r2SCAN meta-GGA predicts that a neutral Pd-on-Ru antisite defect (Pd_Ru) in V₆RuPd (space group Pm3̄, #200) (supercell of 32 atoms) has a density of states N(E) averaged over approximately EF ± 0.4 eV of 0.972 states/eV per atom.
r2SCAN meta-GGA predicts that a substitutional Au impurity at the Ni site (Au_Ni) in VNi (space group P4/nmm, #129) (substitution level 1/16) has a density of states N(E) averaged over approximately EF ± 0.4 eV of 0.896 states/eV per atom.
r2SCAN meta-GGA gives La₂Cu₂O₅ (space group Pbam, #55) a density of states N(E) averaged over approximately EF ± 0.4 eV of 0.242 states/eV per atom.
DFT (PBEsol) predicts that a neutral Ta-on-Ir antisite defect (Ta_Ir) in Hf₂TaIr (space group P4/mmm, #123) (supercell of 32 atoms) has a density of states N(E) averaged over approximately EF ± 0.4 eV of 0.924 states/eV per atom.
SG4 predicts that a substitutional Mo impurity at the W site (Mo_W) in ε-W₂C (substitution level 1/18) has a density of states N(E) averaged over approximately EF ± 0.4 eV of 0.555 states/eV per atom.
HSE06 hybrid DFT predicts that a neutral vacancy on the Rh sublattice (V_Rh) in IrRh₃Cu₃ (space group P6₃/m, #176) (supercell of 28 atoms) has a density of states N(E) averaged over approximately EF ± 0.4 eV of 0.689 states/eV per atom.
GAM predicts that Zr substituting for Ta in TiNb2TaC4 (space group P4/mmm) (1 in 4) has a density of states N(E) averaged over approximately EF ± 0.4 eV of 0.339 states/eV per atom.
AM05 gives a substitutional Cu impurity at the Ni site (Cu_Ni) in Zr₂Ni₂Ag (space group P4/mbm, #127) (substitution level 1/12) a density of states N(E) averaged over approximately EF ± 0.4 eV of 0.775 states/eV per atom.
rVV10 gives Pt substituting for Pd (site 1 of 3) in Pd4NiCuSn2 (space group Pmmm) (25% Pt) a density of states N(E) averaged over approximately EF ± 0.4 eV of 0.398 states/eV per atom.
DFT (PBEsol) predicts that neutral N in an interstitial position (Nᵢ) in Rh₃Pt (space group Pm3̄m, #221) (supercell of 32 atoms) has a density of states N(E) averaged over approximately EF ± 0.4 eV of 1.458 states/eV per atom.
r2SCAN meta-GGA gives Cd substituting for Nb in D022 NbAl3 (space group I4/mmm) (20% Cd) a density of states N(E) averaged over approximately EF ± 0.4 eV of 0.316 states/eV per atom.
HSE06 hybrid DFT predicts that CaInN (space group P4/nmm, #129) has a density of states N(E) averaged over approximately EF ± 0.4 eV of 0.126 states/eV per atom.
DFT-LDA gives Ca₃InO (space group Pm3̄m, #221) a density of states N(E) averaged over approximately EF ± 0.4 eV of 0.571 states/eV per atom.
r2SCAN meta-GGA predicts that P-Ti₃AlC has a density of states N(E) averaged over approximately EF ± 0.4 eV of 0.648 states/eV per atom.
OFR2 predicts that a substitutional Ge impurity at the C site (Ge_C) (site 1 of 2) in Hf₈C₃N₄ (space group C2/m, #12) (substitution level 1/6) has a density of states N(E) averaged over approximately EF ± 0.4 eV of 0.261 states/eV per atom.
In experiments on MnAl (τ, P4/mmm), the ordered moment is 1.94 μB (for Mn). HISS gives τ-MnAl (space group P4/mmm) a density of states N(E) averaged over approximately EF ± 0.4 eV of 0.340 states/eV per atom, a spin polarization near the Fermi level of -14.98 % and a maximum atom-resolved spin moment of 4.305 μB.